DFT results

With HSE, we obtain for an N vacancy near the interface of Al2SiO5 on GaN(0001) (4.1 Å into the GaN from interface 1, the Ga face, (0001), of GaN against Al2SiO5, at a site bonded to 4 Ga) (remark: one site in one model; a metastable level; this method missed its lab check) an ε_vert(+2→+1) − E_VBM(GaN) of 1.34 eV, a Franck-Condon shift in the final state of the +2 → +1 charge transition of 0.96 eV, an ε_vert(+1→+2) − E_VBM(GaN) of -0.43 eV, a Franck-Condon shift in the final state of the +1 → +2 charge transition of 0.81 eV and a configuration coordinate displacement ΔQ for the +2/+1 transition of 3.7 amu^½ Å. With GGA-PBEsol, we obtain for an individual tantalum atom adsorbed on the (110) surface of tungsten under an equibiaxial compressive strain of 1.5% (remark: not checked against measurements) a ΔE_hop, easy direction of 0.727 eV. Calculations on sulfur on Si sites in the tetragonal WSi2(110) / Ti-terminated TiN(111) coincidence interface (one solute atom per 0.71 nm², matched at 4:9 surface cells, rotated by 0.2°, TiN strained by 1.2% and 0.4%) with r²SCAN (remark: not checked against measurements; an idealized interface, with no sites tried inside the TiN; the conductor would break within itself first) yield an energy of segregation to the TiN free surface created by fracture, from a substitutional site in bulk WSi2 (negative if exothermic) of -4.64 eV. With RPBE//rev-vdW-DF2, we obtain for the reaction Ir(hfac)(CO)2* → Ir(hfac)(CO)* + CO* on Ir(111) precovered with 4.3 C2H5 per nm² (1.61 nm² cell, hfac: hexafluoroacetylacetonate) (remark: any barrier to entering the layer is left out) a transition-state energy referenced to the vapour-phase reactant of 1.65 eV. With HISS, we obtain for N_O in baddeleyite (ZrO2) (on the O site with 3 Zr neighbours at a mean 2.09 Å, net spin 1 μB at charge +2 and 0 μB at charge +1, in a metastable form at charge +2) (remark: one charge is never the lowest (negative U); such values missed their lab check) a ΔE_rel at q = +2, initial geometry q = +1 of 1.45 eV, a Huang-Rhys parameter for charge state +2, from the relaxed geometry of charge state +1 of 29, a 1D effective phonon energy ħΩ, charge +2, +2/+1 CCD of 45 meV, a ΔE_rel at q = +1, initial geometry q = +2 of 1.44 eV, a Huang-Rhys parameter for charge state +1, from the relaxed geometry of charge state +2 of 28 and a 1D effective phonon energy ħΩ, charge +1, +2/+1 CCD of 47 meV. Calculations on N diffusion along the coincidence interface of Mo(110) with bcc Ta(110) (matched at 9:8 surface cells, rotated by 19.5°, Ta strained by 1.1% and 1.1%) with RPBE (remark: the same calculation in r2SCAN missed its lab check; an idealized interface; metastable, as the host can rebuild around the defect; the defect probably lies lower away from the interface; an atom of the conductor has entered the other material) yield an excess energy of N on an interstitial site over the most favorable N configuration there of 0.00 eV. With r2SCAN+rVV10, we obtain for the reaction 1/2 N2(g) → N(surface) on Ru(10-10) surface carrying 4.4 adsorbed nitrogen atoms per nm², with no termination before adsorption (0.92 nm² cell) (remark: this method missed its lab check; r2SCAN+rVV10's magnetism here may be an artefact) a mean reaction energy between zero coverage and this coverage of -0.83 eV and a coverage-averaged reaction energy, 2.2 nm⁻² → this coverage of -0.87 eV. With rev-vdW-DF2//r2SCAN+rVV10, we obtain for the reaction H2S(g) → S(surface) + H2(g) on initially bare Ag(111), after adsorbing 3.5 S per nm² (0.86 nm² cell) (remark: r2SCAN+rVV10 missed its lab check) a mean reaction energy between zero coverage and this coverage of -0.46 eV. With r2SCAN+rVV10, we obtain for the etch step H2O2(g) → H2O (near the surface, with no covalent bond to it) + O (on the site's own Si and its neighbour Si), with the surface's Si-Si (the named bond) parted (the first reaction of H2O2 near the Si-Si chain bond of (*Si)(*SiH)2SiF) on Si(110), with one H on each top Si atom (1.25 nm² cell) a transition-state shift in the cell's outward dipole moment, referenced to the surface before the step of -0.07 e Å, a TS Hirshfeld charge (reacting Si atom) of 0.20 e and an out-of-plane dipole change per cell with the reaction products still adsorbed (relative to the surface before reaction, positive outwards) of -0.19 e Å. With rev-vdW-DF2//r2SCAN+rVV10, we obtain for the removal of one surface atom as Ti(g) on rearranged form of bare C54-TiSi2(001), after adsorbing 0.6 O per nm² (1.57 nm² cell) (remark: not checked against measurements; a rebuilt layer, which a real surface needn't reach; an upper bound) an E_removal (easiest site found, any ligands from the surface) of 7.51 eV. Calculations on C on Si's site next to interstitial H in 3C-SiC in F-43m (3C polytype, charge 0, C3v symmetry, local vibrational mode: the highest of 5, mainly a stretch of C-H) with PBEsol at r2SCAN's lattice (remark: rough, as the stretch pulls hard on its neighbours) yield a harmonic wavenumber of 2740 cm-1. Calculations on a-Ga2O3:H_i (180-atom sample no. 6, Fermi level at the conduction band minimum, against ½H2) with HISS (remark: a learned potential made the glass; not checked against measurements; includes a lasting rearrangement of the glass) yield a lowest formation energy over all sites for a hydroxyl next to two trapped electrons at charge -1 of -0.57 eV. Calculations on the removal of one surface atom as MoF6(g) on F-doped monolayer MoS2, F substituting for S at 8.6 nm⁻² (1.40 nm² cell) with HSE06//r2SCAN+rVV10 (remark: not checked against measurements; a rebuilt layer, which a real surface needn't reach; an upper bound) yield an E_removal (easiest site found, any ligands from the surface) of 9.98 eV. Calculations on rock salt Al0.75Sc0.25N with P on 2.08% of the anion sites (stress-free, one quasi-random Al36Sc12PN47 cell) with r2SCAN+rVV10 (remark: not checked against measurements) yield a unit-cell dimension a of 4.195 Å. With r2SCAN+rVV10, we obtain for magnesium-doped Hf0.5Zr0.5O2, antipolar orthorhombic phase (Pbca), 6.25% of cation sites doped, 3.12% of oxygen sites vacant as compensation (clamped to the polar phase's (001) plane at 0% biaxial strain, in its own lowest orientation, one quasi-random Hf15Zr15Mg2O62 cell) a volume per cation site of 33.40 Å^3 and a σin-plane, mean (+ tensile, − compressive) of 2.3 GPa. With ωB97M-V/SMD//B3LYP-D4, we obtain for the second transition state in the aqueous cleavage of the Zr-N bond of Zr(OH)3-NHZr(OH)3 (a cluster model of the oxidised surface of a nitride of Zr) by HF2⁻ (3 further explicit waters, etchant at 1 mol/L, a path on which the metal first binds the new group; at this point: Zr-F forms) a WBI of the Zr–N bond to the leaving group of 0.45, an intrinsic atomic orbital partial charge on the central zirconium atom of 1.78 e and a WBI of the forming Zr–F bond of 0.08.